| formula | symmetry | functional | D(E) averaged from about 0.2 eV below to about 0.2 eV above E_F [states/eV per atom] |
|---|---|---|---|
| Ru7PtNi2 | P3m1 | optB86b-vdW | 1.081 |